harmonic transition-state theory on rev-vdW-DF2 predicts that SiI$_{3}$CH$_{3}$(ads) → CH$_{3}$(ads) + SiI$_{3}$(ads) on Mo/Si-terminated t-MoSi$_{2}$(110) (remark: this method missed its lab check on barriers; a much lower path may exist) has a log10 of the forward rate constant in s⁻¹ at 200 °C of -5.3, a log10 of the forward rate constant in s⁻¹ at 300 °C of -2.0, a log10 of the forward rate constant in s⁻¹ at 400 °C of 0.3, a base-10 logarithm of the per-site reverse rate constant in s⁻¹ at 300 °C and unit coverages of 0.4 and a log10 of the fraction of gas-phase collisions with the surface that lead to reaction at 300 °C of 0.0. RPBE//rev-vdW-DF2 predicts that C$_{2}$H$_{5}$ on C$_{6}$H$_{6}$-precovered Mo(110) (1.7 C$_{6}$H$_{6}$/nm²) (1.75 nm² cell) (remark: the same calculation in rev-vdW-DF2 missed its lab check on clean surfaces) has an energy of formation from CH$_{4}$(g) and H$_{2}$(g) of 1.69 eV. DD-r²SCAN predicts that Bi on In's site in zinc-blende InP in F-43m (net spin 0 μB at charge +2 and 1 μB at charge +1) (remark: such values missed their lab check) has a luminescence band width at 0 K for capture of an electron by the defect with charge +2 of 0.18 eV. r²SCAN on r²SCAN+rVV10 geometries gives one He atom in glassy As$_{2}$Se$_{3}$ (at one cell's lowest site, centred 3.2 Å from the nearest atom of the undisturbed glass, closest contact He to As 3.24 Å) (remark: not checked against measurements; a learned potential made the glass) an E(host + dissolved gas) − E(host) − E(free gas) of 0.03 eV. r²SCAN+rVV10 predicts that antipolar orthorhombic (Pbca) ZrO2 with Ga on 6.25% of the cation sites and compensating vacancies on 1.56% of the O sites (clamped to the polar phase's (111) plane at -3% biaxial strain, in its own lowest orientation, one quasi-random Zr30Ga2O63 cell) has a mean atomic charge of Ga from Bader analysis of 2.00 e, a mean atomic charge of Zr from Bader analysis of 2.68 e and a mean atomic charge of O from Bader analysis of -1.34 e. B3LYP-D4/C-PCM gives the cleavage of the Si–O bond by HF in water for the SiF$_{3}$-OSi(OH)$_{3}$ cluster model of SiO$_{2}$ (6 further explicit waters, etchant at 1 mol/L, associative path) (remark: this method missed its lab check) a ΔG(lower → upper point) at T = 25 °C using the barrier-determining pair from ωB97M-V of 18.1 kJ mol⁻¹. HSE06 band edges on the r²SCAN+rVV10 line-up predicts that a shorted capacitor of polar (Pca21) Hf0.5Zr0.5O2 (111) between Ir(111) electrodes (6 cation planes thick, ordered alloy, fcc Ir strained to fit the film, abrupt single-domain model, polarization counted from cubic fluorite, with 1/2 F added for each outermost cation at its top interface, polarized toward the top interface) (remark: this method missed its lab check) has an n-type Schottky barrier with polarisation pointing away from the interface of 2.63 eV, a Φ$_{n}$ (P pointing toward the interface) of 2.90 eV, an E$_{F}$ − E$_{V}$ at the interface that the polarisation points away from of 3.17 eV and a φ$_{Bp}$ at the interface where P points from the film into the electrode of 2.90 eV. r²SCAN+rVV10 gives the band of the bend of OH bonded to Si (mixed with the motion of the slab's own bonds; Si-O stretch of OH bonded to Si; the lower in wavenumber of 2 such; 2 modes per cell) at the reacting site before the step O-HfCl3* + HCOOH → O-HfCl2(O2CH)* + HCl (earlier: HfCl4 binds at O-H and loses Cl as HCl) on (101)-oriented alpha-cristobalite SiO$_{2}$ with 4.9 Q3 Si-OH surface sites per nm² (1.6 nm² cell) (remark: such values missed their lab check in r2SCAN+rVV10; less sure, as it couples to atoms that were held) a harmonic wave number of the lowest-energy mode in the band of 858 1/cm, a position of the band's highest-lying mode in the harmonic approximation of 875 1/cm, an ω$_{harm}$ for an E-field along the surface normal of 874 1/cm and an infrared absorption wavenumber (harmonic approx., in-plane field) of 861 1/cm.